Simulation summary

HSE06 predicts that monoclinic Zn<sub>3</sub>HgTeS<sub>3</sub> (space group Cm) has a HgZn<sub>3</sub>S<sub>4</sub>–HgZn<sub>3</sub>Te<sub>4</sub> mixing energy (Cm endmembers as reference) of 33.09 meV/atom.
PET-MAD-S 1.6 (machine-learned potential) predicts that monoclinic Mg<sub>4</sub>Ra<sub>2</sub>Se<sub>5</sub>S (space group C2) has a G<sub>VRH</sub> of 27.55 GPa, a Hill-averaged Young's modulus of 69.34 GPa, a maximum zone-centre phonon frequency ω<sub>max</sub> of the modelled cell of 304.6 cm⁻¹, a RaMg<sub>2</sub>S<sub>3</sub>–RaMg<sub>2</sub>Se<sub>3</sub> mixing energy (Immm endmembers as reference) of 2.634 meV/atom, an isotropic Poisson ratio (VRH) of 0.259 and a speed of sound (longitudinal, polycrystalline) of 4.106 km s⁻¹.
PBEsol predicts that θ-TaN (-0.75% biaxial strain in the (10-10) plane) has a DOS near E<sub>F</sub> (about ±0.2 eV) of 0.034 states/eV per atom, a strain energy per atom of 3.085 meV/atom and an avg. in-plane stress (+ = tension) of -6.318 GPa.
rVV10 predicts that triclinic TaN<sub>2</sub>F<sub>4</sub> (space group P-1) (+1.5% uniaxial strain along [001]) has a DOS near E<sub>F</sub> (about ±0.2 eV) of 0.684 states/eV per atom, a strain energy per atom of 0.231 meV/atom and a uniaxial stress (tension positive) of 0.170 GPa.